- Pd2MnLi [Fm-3m, no. 225]: r²SCAN computed band gap 0.00 eV
- CsLuHf2O6 [P-3m1]: HSE06 computed band gap 4.19 eV
- BeNi2Mn2 [I4/mmm, no. 139]: r²SCAN+rVV10 computed band gap 0.00 eV
- ZnHgTe2 [P-4m2, no. 115]: HSE06 computed band gap 0.90 eV
- KMg4As3 [P4/mmm]: HSE06 computed band gap 1.55 eV
- PtSrRb2O4 [P2/c, no. 13]: HSE06 computed band gap 2.78 eV
- Bi4I [C2/m, no. 12]: r²SCAN+D4 computed band gap 0.00 eV
- CsSb [P212121]: r²SCAN+D3 computed band gap 0.83 eV; vs expt.: band gap 0.8 eV